Compound	Space group	Functional	Result
Ga7P6Sb	R3m, #160	r²SCAN+D4	formation energy -0.44 eV/atom
NbWGe2Si2	C2/m, #12	PBEsol+DMFT	largest lasting moment of a d shell in the paramagnet 0.081 μB; largest instantaneous moment of a d shell 1.711 μB; mass enhancement of the quasiparticles 1.035